Computed values

DFT (PBE) gives a 2D sheet of B₂PN an ionization energy of 4.90 eV.
DFT-LDA gives the (101̄0) surface of ZnCdMgTe₃ (space group P6₃mc) (thickness t = 11.6 Å) an ionization energy of 5.54 eV.